Computed values

## RbLaZr2O6 (No. 38)
DFT-PBE results
remark: doubtful
me*: 0.80 m0

## SnSiO4 (P2), -1% biaxial strain in the (001) plane
DFT-PBE results
me*: 0.52 m0

## hafnium titanate (No. 47), -3.6% [100] uniaxial strain, lateral dimensions fixed
DFT-PBEsol results
remark: doubtful
me*: 0.82 m0

## InGaO3 (No. 8), uniaxially strained by -1% along [010]
DFT-PBE results
me*: 0.18 m0